Calculated properties

PBEsol run on rhombohedral InAl3O6 [R3], Sn replacing In (SnIn), 1 in 4 finished: unit cell dimension a = 4.981 Å, lattice parameter c = 13.32 Å, ⟨dNN⟩ (dopant site, 6-fold coordination) = 2.220 Å, per-atom volume change ΔV/V0 = 0.649 %
rev-vdW-DF2 run on orthorhombic FeCoSeTe [Pmm2] finished: average volume per atom = 20 A^3/atom